When Al5InPAs5 in R3 is calculated with HSE06, the ΔH_mix relative to In6PAs5 (R3) and Al6PAs5 (R3) is 6.163 meV per atom.